Computed values

* amorphous phase of In-Ga-Zn-O with 1:3:6 cation stoichiometry, O atom (of a hydroxyl; neighbours Zn at 1.98 Å (which has 5 O), Ga at 2.02 Å (5 O); H at 0.964 Å; 0.96 Å from the defect) at interstitial H (charge -1; as a hydroxyl; nearest metals Zn at 2.5 Å, Ga at 2.5 Å, In at 2.6 Å, Zn at 2.6 Å and Zn at 2.9 Å): r2SCAN ΔSCF (remark: a learned potential made the glass; metals trap two of the electrons, and in HSE06 such forms are almost never as stable as charge +1; includes a lasting rearrangement of the glass; without the cell's charged background, about 0.2 eV higher per unit of positive charge) XPS chemical shift ΔEb of the O 1s level relative to its mean in the defect-free film 0.55 eV
* dried a-SiO2 slab with a free OH coverage of 1.4 nm⁻² and strained Si exposed at the surface, C atom (bonded to H, O and C) of intact adsorbed MeCHO, coverage 0.69 per nm²: PBEsol ΔSCF on r2SCAN+rVV10 geometries (remark: not checked against measurements; one small patch, and a learned potential made the glass; the surface is metastable, as it has a lower form; at best metastable, as a reacted form is lower; less sure, as electrons probably drifted into a level that the hole pulls down) core-level C 1s binding-energy shift (relative to C bonded to H, O and C in gaseous MeCHO) 0.30 eV
* InGaZnO4 (amorphous, low density, 4.75 g/cm³), O atom (neighbours Ga at 1.92 Å (which has 4 O), In at 2.19 Å (5 O), In at 2.23 Å (5 O), Zn at 2.23 Å (4 O); 3.85 Å from the defect) at an O vacancy (charge 0; the missing O was bonded to 2 Ga and 1 Zn; nearest metals Ga at 2.1 Å, Ga at 2.4 Å, Zn at 2.6 Å, In at 3.6 Å and In at 3.6 Å), 1 eV broadening, energy scale calibrated to ZnO's measured peak: r2SCAN with a full core hole (remark: not checked against measurements; a learned potential made the glass) maximum cross-section σ_max of the 1st of 4 O K-edge absorption peaks 1.11 Mb, oxygen K-edge photoabsorption cross section at peak 2 of 4 0.77 Mb, peak absorption cross section σ_peak at the oxygen K edge (3rd peak out of 4) 0.74 Mb, maximum cross-section of the 4th of 4 peaks in the O K-edge absorption spectrum 0.41 Mb
* clean m-HfO2(-111), F atom (in F5Mo; bonded to Mo, and to Hf of the surface; one of 2 alike) of reacted MoF6 (split into F5Mo (on Hf and O) and F (on Hf)), coverage 0.76 per nm²: r2SCAN+rVV10 (remark: other products may be lower) internuclear distance of the fluorine-molybdenum bond 2.06 Å, F–Hf(surf) bond length 2.09 Å, height z (z = 0 at the top heavy atom of the adsorbate-free surface) 1.1 Å
* Ru(0001)-p(2×2)-O (θ = 1/4, hcp sites), N atom (bonded to 2 C and Zr; one of 2 alike) of intact adsorbed Zr(NMe2)4, coverage 0.99 per nm²: r2SCAN ΔSCF on r2SCAN+rVV10 geometries (remark: its lab check passed, but had no case like this; the hole is probably overscreened in this small cell) Fermi-referenced N 1s XPS binding energy calibrated to a single measured peak 397.64 eV
* GaS monolayer, free-standing, with one top-side S point vacancy and one In atom, where it lands from below: r2SCAN+rVV10 Bader charge of In 0.73 e, m_Hirshfeld(In) 0.00 μB, total spin magnetic moment 1 μB, d_min(In–S) 2.92 Å
* one I-for-Si substitution 4.6 Å deep in NiSi2(111) with Si termination: rev-vdW-DF2 height of I relative to the top atomic plane of the clean surface -4.49 Å, off-center displacement of I 0.12 Å, distance between I and the closest Ni atom 2.50 Å, distance between I and the closest Si atom 2.89 Å, Bader charge on I 0.00 e, maximum relaxation distance of any host atom 0.31 Å
* amorphous indium zinc oxide (In:Zn = 2:1) with self-trapped holes forming a peroxide defect of charge +2, charge +2, as a peroxide ion, with O bonded to Zn at 2.03 Å, Zn at 2.22 Å, In at 2.22 Å, and O bonded to Zn at 1.98 Å, In at 2.34 Å, Zn at 2.45 Å: r2SCAN (remark: a learned potential made the glass; the holes would rather be in the valence band) d(O–O) 1.505 Å, highest harmonic frequency from a partial Hessian of the defect atoms only 815 cm^-1, avg. Bader charge per atom of that O -0.71 e
* HCl/Si(100) at a coverage of 5.1 HCl per nm², starting from the clean p(2×2) buckled-dimer surface, 1.18 nm² cell: r2SCAN+rVV10 (remark: a rebuilt layer, which a real surface needn't reach; from a provisional projection) ICOHP_avg,before of retained Si–Si back bonds for surface Si that ends up bonded to 1 added Cl -5.59 eV, mean ICOHP of the intact Si–Si back bonds after modification, for surface Si bonded to 1 added Cl -5.32 eV
* O vacancy near the interface of a-Al2O3 on In2O3(001) in the bixbyite (Ia-3) structure, 0.1 Å into the amorphous Al2O3 from interface 1: TASK (remark: one site in one model; a metastable level in HSE06; a nearby site is lower; a lower state of another sort isn't counted; includes a wider rearrangement of the stack; a lower structure may be missing; the same calculation in HSE06 missed its lab check) position of the +2/+1 defect level above the bixbyite In2O3 valence band maximum 2.42 eV
* MgSiO3 in non-crystalline form, reaction Si-O + HF → Si-F + H-O of one molecule with one Si-O bond, at one 1.62 Å bond picked as typical, with the attacked Si bonded to 4 O, and the leaving O to 1 Si and 2 Mg at angles of 98° and 130° to the bond: r2SCAN+rVV10 (remark: barely checked against measurements; a learned potential made the glass; other bonds change too; probably about 0.2 eV too low, to judge by coupled cluster on molecules; the search is unsure in glasses with a metal; the highest of 2 saddles) barrier height ΔE‡ relative to the infinitely separated molecule and glass 1.34 eV
* atomic Cl on N-precovered Rh(111) (6.0 N/nm²), 1.01 nm² cell: r2SCAN+rVV10//rev-vdW-DF2 (remark: the same calculation in rev-vdW-DF2 missed its lab check on clean surfaces; the layer has a lower arrangement that the search missed; the slab's lower magnetic state isn't used) adsorption energy E_ads (negative = bound) -3.27 eV, adsorption energy difference from the bare surface (positive if weaker) 0.54 eV